First-principles data

| Compound | Symmetry | Theory | Calculated band gap [eV] |
|---|---|---|---|
| CoCuNiO4 | Imma | HSE06 | 0.72 |